crystal & symmetry & system & method & remark & ΔE_sub [eV] \\
\hline
Rb₂NaTlF₆ & Fm3̄m, No. 225 & In substituting for Tl, substituted fraction x = 1/4 & DFT-PBEsol & - & -2.96 \\
Fr₂KAlCl₆ & Fm3̄m, No. 225 & Cs substituting for K, substituted fraction x = 1/4 & DFT (r2SCAN) & - & 0.45 \\
TaGe₂ & P3₂12, No. 153 & Li substituting for Ge, substituted fraction x = 1/18 & hybrid DFT (HSE06) & - & 0.01 \\
Ti2GaC MAX phase & P63/mmc & Ge substituting for C, 1 in 8 & hybrid DFT (HSE06) & - & 4.46 \\
In₄Ga₄P₃As₅ & Pm, No. 6 & C substituting for As (site 3 of 5), substituted fraction x = 1/10 & DFT (LDA) & doubtful: it includes the strain energy of another functional's geometry & 2.75 \\
SnGeO₄ & Cmmm, No. 65 & B substituting for Ge, substituted fraction x = 1/8 & DFT-PBEsol & - & 2.52 \\
Sr₈Sb₅Te & I4̄, No. 82 & Bi substituting for Sb (site 1 of 2), substituted fraction x = 1/10 & PET-OMAD-S (machine-learned potential) & - & 0.28 \\
Fe₄CoGa & P4/mmm, No. 123 & Sn substituting for Ga, substituted fraction x = 1/4 & DFT (r2SCAN) & - & 1.28 \\
Mg3In2Sn3 & P-1 & Cd substituting for Sn (next to 4 In, 6 Mg and 2 Sn), 1 in 12 & vdW-DF3-opt2 & doubtful: it includes the strain energy of another functional's geometry & 0.07 \\
La5B2N4O2 & P-1 & F substituting for O, 1 in 4 & DFT-PBEsol & - & 0.53 \\
Cu2CoTi3S8 & R-3m & As substituting for S (next to 1 Cu and 3 Ti), 1 in 16 & optPBE-vdW & doubtful: it includes the strain energy of another functional's geometry & 1.98 \\
Hf₆In₅Sb & Cmmm, No. 65 & Cd substituting for In (site 2 of 3), substituted fraction x = 1/15 & DFT (r2SCAN) & - & 0.43 \\
IrN2 & P21/c & Pt substituting for Ir, 1 in 12 & PET-OMat-S (machine-learned potential) & - & 0.58 \\
Mg2MnO3 & Immm & Al substituting for Mn, 1 in 6 & r2SCAN+rVV10 & - & 0.25 \\
CaIr₂Sn₂ & Cmme, No. 67 & Zr substituting for Ca, substituted fraction x = 1/6 & DFT (r2SCAN) & - & 0.85 \\
D022 VAl₃ & - & Ir substituting for vanadium, substituted fraction x = 1/9 & hybrid DFT (HSE06) & - & -0.07 \\